| Crystal | Symmetry | Case | Method | γ_surf [J m⁻²] |
|---|---|---|---|---|
| Ag3 Ca2 In2(001) | No. 12 | 13.1 Å film | PET-MAD-S 1.6 (machine-learned potential) | 0.85 |
| Ag2 Al2 Cu1(0001) | No. 166 | 10.7 Å film | DFT (PBEsol) | 1.06 |